Calculated properties

free-standing ZrO2 slab (parent phase: non-polar orthorhombic Pbcn, orientation: (100), cation layers: 6), clean slab, indexed to a 5.0 × 5.6 × 5.2 Å bulk cell | r²SCAN+rVV10 (remark: not checked against measurements; the Pbcn crystal isn't quite a minimum; it may have no barrier to the lower form; only metastable) | mean cation Bader charge in cation layer 1 (counted from the face with the higher vacuum level) 2.60 e | mean cation Bader charge in cation layer 2 (counted from the face with the higher vacuum level) 2.65 e | mean cation Bader charge in cation layer 3 (counted from the face with the higher vacuum level) 2.68 e | mean cation Bader charge in cation layer 4 (counted from the face with the higher vacuum level) 2.68 e | mean cation Bader charge in cation layer 5 (counted from the face with the higher vacuum level) 2.66 e | mean cation Bader charge in cation layer 6 (counted from the face with the higher vacuum level) 2.57 e